Simulation summary

According to r²SCAN+rVV10, Cm2SiAt2 (P-3m1) has a density of states at the Fermi energy of 0.11 per eV per atom. At the DFT (r2SCAN) level, PdSr₂Ba (Pnna, no. 52) shows a density of states at the Fermi energy of 0.44 per eV per atom. At the r²SCAN+rVV10 level, Rb3Ce2HfSe6 (C2/m) shows a density of states at the Fermi energy of 0.51 per eV per atom. At the DFT (r2SCAN) level, PtY₄ (I4/m, no. 87) shows a density of states at the Fermi energy of 0.56 per eV per atom. At the DFT (r2SCAN) level, Zn₂Ni₆Fe (P-62m, no. 189) shows a density of states at the Fermi energy of 0.65 per eV per atom. At the DFT (r2SCAN) level, AlAu₂BaGe (P4/nmm, no. 129) shows a density of states at the Fermi energy of 0.44 per eV per atom. At the DFT (r2SCAN) level, Zn₄ZrMg₂ (Immm, no. 71) shows a density of states at the Fermi energy of 0.43 per eV per atom. At the DFT (r2SCAN) level, Ga₃RuSc₂ (R-3m, no. 166) shows a density of states at the Fermi energy of 0.61 per eV per atom.